Calculated properties

When interstitial H atom in the vicinity of the a-La2O3/a-SiO2 interface (d = 4.2 Å from interface 1 into a-SiO2, bonding: 1 O (q = +1), 1 Si (q = -1)) is calculated with DFT-r2SCAN (remark: one site in one model; shallow levels aren't counted; its depth differs with its charge), the lowest-formation-energy charge state with the Fermi level at the valence band edge of amorphous La2O3 is 1 e and the most stable charge state when EF lies at the CBM of a-La2O3 is -1 e.